| crystal | symmetry | system | theory | remark | result |
|---|---|---|---|---|---|
| a-InGaO (In:Ga = 1:2) | - | O atom (bonded to 3 Ga; 2.39 Å from the defect) at interstitial H (charge -1; as H on metal; nearest metals Ga at 1.6 Å, Ga at 2.2 Å, Ga at 2.6 Å, In at 2.8 Å and Ga at 3.1 Å) | DFT (r2SCAN) | not checked against measurements; a learned potential made the glass; usually not the lowest form at this charge; without the cell's charged background, about 0.2 eV higher per unit of positive charge; with the core hole its sign may differ | initial-state O 1s binding-energy shift (relative to its element's mean in the defect-free film) -0.62 eV; initial-state O 1s binding-energy shift (relative to the same atom without the defect) -0.04 eV |
| titanium monosilicide | Pnma | Zr_{Si} | RPBE on r2SCAN geometries | not checked against measurements | solution energy (against bulk Zr and bulk Si) 3.55 eV |
| α-cristobalite SiO₂(101) slab with 4.9 single Si–OH groups per square nanometer of surface | - | reaction Ge-O-H* + Sn(NMe2)4 → Ge-O-Sn(NMe2)3* + HNMe2 (next cycle's ligand exchange; following O-H* + GeCl4 → O-GeCl3* + HCl and then O-GeCl3* + H2O → O-GeCl2(OH)* + HCl and then O-GeCl2(OH)* + H2O → O-GeCl(OH)2* + HCl and then O-GeCl(OH)2* + H2O → O-Ge(OH)3* + HCl; the grafted Ge is bonded to one O of the surface), 1.63 nm² surface cell | r2SCAN+rVV10 | - | zero-point correction to the activation barrier (from the adsorbed state) -0.09 eV; zero-point correction to the transition-state energy (relative to the separated reactants) -0.08 eV; zero-point correction to the adsorption energy before reaction 0.02 eV; zero-point correction to the reaction energy (from the separated reactants to the separated products) -0.01 eV |
| reaction Al(CH₃)₂ClF* + ZrF₃* → Zr(CH₃)F₃* + Al(CH₃)ClF* on Al-terminated D023-ZrAl₃(110) | - | - | r2SCAN+rVV10//rev-vdW-DF2 | this method puts whole depositions too far uphill | reaction energy (each species adsorbed separately) -0.90 eV |
| interstitial carbon (C) at the coincident interface between N-terminated wurtzite AlN(000-1) and Al₃Sc(111) | - | solute coverage 1 atom per 1.16 nm², 4:13 coincidence cell, 13.9° rotation, AlN strained 3.2% and 3.2% | DFT (r2SCAN) | not checked against measurements; an idealized interface, with no sites tried inside the AlN; the conductor would break within itself first; the fracture surfaces are metastable | free-surface segregation energy from an interstitial site in bulk Al3Sc (negative if bound) (solute on the Al3Sc fracture surface) -0.90 eV |
| Zn on Al's site near the interface of amorphous Al2O3 on amorphous InGaZnO4 | - | 0.9 Å into the amorphous Al2O3 from interface 1, at a site bonded to 4 O | HISS | one site in one model; includes a wider rearrangement of the stack; involves a charge at which the stack's own anions bond to each other; not converged with the cell's size; the same calculation in HSE06 missed its lab check | effective correlation energy U (charge 0) -0.77 eV |
| alpha-aluminum(III) oxide | R-3c | Pt_{Al}, M_tot = 1 μ_B at q = -4, M_tot = 0 μ_B at q = -5 | HISS + one-dimensional multiphonon theory with HSE06 coupling | it has rearranged away from the named sites; one charge is never the lowest (negative U); the same atoms are lower as another defect; an unsure charge correction; one vibration describes it poorly; the repulsion is overstated; such values missed their lab check badly, and real capture can be far faster | direct multiphonon capture cross-section at 300 K (electron capture at charge -4) 3.3e-21 cm² |
| bare GaAs(110) surface | - | surface Ga atom (bonded to 3 As, and to O of the adsorbate; 0.3 Å below the adsorbate-free surface's top heavy atom) beside the adsorbed product of the step MeOH → OMe* + H* (MeOH dissociates at a bond to H), coverage = 0.74/nm2 | r2SCAN ΔSCF on r2SCAN+rVV10 geometries | its lab check passed, but had no case like this; its calibration, in a metal, may not carry over; the product may have lower forms | core-level Ga 2p3/2 binding energy (from the vacuum level of the adsorbate-free surface, calibrated to one measured line) 1121.61 eV |